DFT (r2SCAN) predicts that the (100) surface of Sc3Ga5O12 (space group P21/m) (another cut) has a surface energy of 0.77 J/m2. DFT (r2SCAN) predicts that a (410)-oriented molybdenum monoboride surface (space group Pnma, #62) has a surface energy of 2.56 J/m2. DFT (r2SCAN) gives a (112̄0)-oriented ordered W₀.₅Mo₀.₅O₃ surface (space group P3, #143) a surface energy of 0.70 J/m2. r2SCAN+rVV10 gives a (001)-oriented TaVS₄ surface (space group Pmc2₁, #26) a surface energy of 0.18 J/m2. DFT (r2SCAN) gives a (202̄1)-oriented TiNi3-type ThPd₃ surface (space group P6₃/mmc, #194) a surface energy of 1.53 J/m2. DFT (r2SCAN) gives a (210)-oriented BaLaAlHfO₆ surface (space group F4̄3m, #216) a surface energy of 1.40 J/m2. DFT (r2SCAN) predicts that a (111̄)-oriented ScHf₃TiMoN₆ surface (space group C2, #5) has a surface energy of 2.05 J/m2. DFT (r2SCAN) gives a (112̄0)-oriented Li₅₃N₁₈H surface (space group P3m1, #156) a surface energy of 1.01 J/m2. DFT (r2SCAN) predicts that the (041) surface of LiCu3MgSi2S7 (space group Cc) (remark: may be polar) has a surface energy of 0.49 J/m2. DFT (r2SCAN) gives a (112̄0)-oriented Sr₉O₆N₂ surface (space group P3̄1m, #162) a surface energy of 0.82 J/m2. DFT (r2SCAN) predicts that a (210)-oriented MgRh₂IrSnGe surface (space group Pnma, #62) has a surface energy of 1.31 J/m2. r2SCAN+rVV10 predicts that the (101) surface of Sn9Te10 (space group P4/mmm) (remark: perhaps lowered by a distortion) has a surface energy of 0.33 J/m2.